DFT results

Task: estimate the HSE06 hybrid DFT result for Ba₂Bi₃TaO₁₂ (#162).
Answer: theoretical Eg^SOC 2.90 eV

Q: What does r2SCANh give for W24N47Cl (P1)?
A: The theoretical Eg^SOC is 1.04 eV, the crystal density is 5.86 g cm⁻³ and the energy above the convex hull of competing phases is 217 meV atom⁻¹.

Task: estimate the HSEsol result for Zn15PdSn8O32 (C2/m).
Answer: theoretical Eg^SOC 1.53 eV, crystal density 6.64 g cm⁻³ and energy above the convex hull of competing phases 37 meV atom⁻¹

Q: What does HSE06 hybrid DFT give for LaIn₇Ga₁₆N₂₄ (#6)?
A: The theoretical Eg^SOC is 2.29 eV, the crystal density is 6.49 g cm⁻³ and the energy above the convex hull of competing phases is 52 meV atom⁻¹.

Task: estimate the r2SCANh result for Ag₁₅CuB₁₆O₃₂ (#1).
Answer: theoretical Eg^SOC 2.39 eV, crystal density 4.32 g cm⁻³ and energy above the convex hull of competing phases 79 meV atom⁻¹

Task: estimate the r2SCANh result for Zn₁₆PdSn₁₅O₄₈ (#146).
Answer: theoretical Eg^SOC 3.07 eV, crystal density 6.93 g cm⁻³ and energy above the convex hull of competing phases 40 meV atom⁻¹

Task: estimate the HSE06 hybrid DFT result for ordered Cd₀.₈₇₅Zn₀.₁₂₅Te (#216).
Answer: theoretical Eg^SOC 1.31 eV

Task: estimate the HSEsol result for Mg₁₁Hg₄SiTe₁₆ (#121).
Answer: theoretical Eg^SOC 0.65 eV, crystal density 4.87 g cm⁻³ and energy above the convex hull of competing phases 65 meV atom⁻¹